DFT results

| Formula | Symmetry | Case | Functional | Remark | Result |
|---|---|---|---|---|---|
| TiN(001)/amorphous HfO2/TiN(001) | - | added N atom (bonded to 3 Hf at 2.09 to 2.14 Å and 1 Ti at 2.11 Å; 2.2 Å into the amorphous HfO2 from the electrode's outer plane) at interstitial N (2.2 Å into the amorphous HfO2 from the electrode's outer plane) in a stack | r2SCAN | one small model of the interface; the stack has a lower, rebuilt form; includes a wider rearrangement of the stack | ground-state Bader charge of N -1.74 e; number of extra electrons on the core-ionised atom in bands within approximately 1 eV of the Fermi level -0.01 |
| H/Ru(0001) (1 ML, fcc hollow) | - | N atom (in C16H40N4Ta, which has no bond to the surface; bonded to C and Ta) of reacted Ta(NtBu)(NEt2)3 (turned into C16H40N4Ta (with H from the slab, with no bond to the surface)), at a coverage of 0.63/nm² | r2SCAN on r2SCAN+rVV10 geometries | other products may be lower; the hole is probably overscreened in this small cell; a charge-transfer final state, so the main line may lie higher | final-state partial charge on N from Bader analysis, including the charge of the core hole -1.16 e; core-hole-induced increase in the adsorbate's Bader electron count (overestimates CT) 0.56 |
| beta-Si3N4 | - | Hf atom occupying a Si lattice site adjacent to an O atom occupying a N lattice site, N site (3 × Si, 1.73–1.74 Å), q = -3 | r2SCAN | - | N Bader charge averaged over 2 atoms located 3.3 Å from the center of the defect -2.34 e; q_Bader(Si) for one atom 3.3 Å from the defect center 3.09 e; N Bader charge averaged over 3 atoms located 3.7 Å from the center of the defect -2.32 e; q_Bader(Si) for one atom 4.0 Å from the defect center 3.07 e; q_Bader(N) for one atom 4.8 Å from the defect center -2.21 e |
| h-BN | P6_3/mmc | C atom occupying a B lattice site adjacent to a Si atom occupying a B lattice site, at the measured lattice, charge 0, atom: N with 1 C at 1.33 Å, 1 B at 1.47 Å and 1 Si at 1.82 Å, 1.3 Å from the defect | r2SCAN | - | ground-state Bader charge of N -1.85 e; Bader charge difference Δq of N (defective minus pristine crystal) 0.37 e |